{"formula": "MnRbSe2", "sg": "I-4m2, no. 119", "case": "(1 0 0) surface, 3.9 Å film", "xc": "DFT (r2SCAN)", "magnetic moment [μB/atom]": 1.00}
{"formula": "Ba2Zn2O2SeTe", "sg": "P3m1", "case": "(11-20) surface, 10.5 Å film", "xc": "hybrid DFT (HSE06)", "ionization potential [eV]": 4.63}
{"formula": "LN-type zinc metastannate", "case": "gold replacing tin, 1 in 8", "xc": "MACE-MPA-0 (machine-learned potential)", "substitution energy [eV]": 6.15}
{"formula": "Na2CdSTe", "sg": "P3m1", "case": "(11-20) surface, 11.4 Å film", "xc": "DFT (PBEsol)", "surface energy [J/m2]": 0.38}
{"formula": "Mo3S3Se2Te", "sg": "P3m1, no. 156", "case": "neutral vacant molybdenum site (next to 6 S), 36-atom cell", "xc": "PBEsol+DMFT", "largest lasting moment of a d shell in the paramagnet [μB]": 0.240, "largest instantaneous moment of a d shell [μB]": 1.755}
{"formula": "PS3Tl", "sg": "Immm, no. 71", "case": "(1 1 0) surface, 20.5 Å film", "xc": "r²SCAN+SOC", "remark": "doubtful: it includes the strain energy of another functional's geometry", "surface energy [J/m2]": 0.07}
{"formula": "Ca3Pd2In3Ge", "sg": "P31m", "case": "neutral In-on-Ca antisite, 27-atom cell, from the pure elements", "xc": "DFT (LDA)", "remark": "doubtful: it includes the strain energy of another functional's geometry", "formation energy [eV]": 1.39}
{"formula": "Fr2O4TaTl", "sg": "Imm2, no. 44", "xc": "DFT (PBEsol)", "formation energy [eV/atom]": -2.02}